| crystal | symmetry | theory | result |
|---|---|---|---|
| La2CoMnO6 | P21/c | r2SCAN+U | mean Bader effective charge Q_B of La 2.16 e; mean Bader effective charge Q_B of Co 1.42 e; mean Bader effective charge Q_B of Mn 1.97 e; mean Bader effective charge Q_B of O -1.28 e |
| Fe6NiIr | P4/mmm, tetragonal | DFT (r2SCAN) | electric field gradient (EFG) V_zz at nickel nuclei 1.18 ×10²¹ V/m²; EFG asymmetry parameter η at the Ni site 0.00; absolute value of the nuclear quadrupole coupling constant of nickel 4.61 MHz; highest Ni NQR frequency 2.31 MHz |
| KOsOCl4 | C2/m | r2SCAN+rVV10 | formation energy relative to the convex hull 0.0 meV per atom; E_coh per atom 3.80 eV atom⁻¹; mass density 4.17 g/cc; ΔE_f with SOC -1.286 eV atom⁻¹ |
| K2SrNpTe4 | P2/m | r2SCAN+rVV10 | m_h* (∥ a) 0.41 m₀; effective hole mass parallel to b 2.9 m₀ |
| La2CuSi3 | Fmmm | DFT (r2SCAN) | reflectance at 450 nm 43 %; reflectance at 550 nm 44 %; reflectance at 633 nm 49 %; reflectance at 650 nm 51 % |
| La2Y3Co | P-1, triclinic | DFT (r2SCAN) | mean atomic volume 30.8 A^3/atom |
| CsYSiS4 | P21 | r2SCAN+rVV10 | mean atoms-in-molecules (AIM) basin volume for Cs 38.0 Å3; mean atoms-in-molecules (AIM) basin volume for Y 14.7 Å3; mean atoms-in-molecules (AIM) basin volume for Si 5.4 Å3; mean atoms-in-molecules (AIM) basin volume for S 31.8 Å3 |
| Tl2CS3 | C2/c, monoclinic | r2SCAN+rVV10 | energy separation between the two highest valence bands 0.00 eV |
| Ba2CaCuFe2F14 | C2/c, monoclinic | r2SCAN+U | mean Bader effective charge Q_B of Ba 1.77 e; mean Bader effective charge Q_B of Ca 1.70 e; mean Bader effective charge Q_B of Cu 1.45 e; mean Bader effective charge Q_B of Fe 2.12 e; mean Bader effective charge Q_B of F -0.78 e |
| LaScPt2Ga2 | P-3m1 | DFT (r2SCAN) | interband imaginary permittivity ε″ at 3 eV 13; interband imaginary permittivity ε″ at 5 eV 8.5 |
| C2H5N3S2 | P21, monoclinic | r2SCAN+rVV10 shifted to the HSE06 gap | direct absorption onset at α = 1 μm⁻¹ 3.36 eV; calculated absorption onset relative to the band gap 0.18 eV; direct absorption onset at α = 10 μm⁻¹ 3.65 eV; α_dir(589 nm) 0.00 per μm; photovoltaic efficiency limit of a 0.5 μm film from direct optical transitions 2.0 % |
| SrPd3Tl2 | P6/mmm, hexagonal | DFT (r2SCAN) | mean Bader effective charge Q_B of Sr 1.44 e; mean Bader effective charge Q_B of Pd -0.46 e; mean Bader effective charge Q_B of Tl -0.02 e |
| Ti3CoPt2 | P4/mmm, tetragonal | DFT (r2SCAN) | μ_0M_s 0.27 T; spin polarisation P(E_F) 35 % |
| Ag3IrBr8 | R-3m, rhombohedral | r2SCAN+rVV10 | nearest-neighbour Ir–Br distance 2.48 Å; nearest-neighbour Ag–Br distance 2.66 Å |
| Ti2TaAl3 | Cmmm | DFT (r2SCAN) | shear modulus G 82.5 GPa; elastic modulus 206 GPa; lateral contraction ratio ν 0.25; mass density 6.13 g/cc; bulk modulus (K) 136 GPa; universal elastic anisotropy index 1.5 |
| PbUV2O9 | P21/c, monoclinic | DFT (r2SCAN) | number of 5f electrons per uranium atom in filled states 2.6; U 5f-band center vs. VBM (occupied states) -1.82 eV; number of 3d electrons per vanadium atom in filled states 2.9; V 3d-band center vs. VBM (occupied states) -3.21 eV; number of 2p electrons per oxygen atom in filled states 4.7; O 2p-band center vs. VBM (occupied states) -2.28 eV |